First-principles data

O$_{6}$SbSr$_{2}$Ta [C2/m, #12]
functional: r²SCAN
formation enthalpy: -2.71 eV atom⁻¹

ordered Cs$_{0.5}$Rb$_{0.5}$N$_{3}$ [P4/mcc, #124]
functional: r²SCAN
shear elastic modulus: 8 GPa
Young's modulus of elasticity: 22 GPa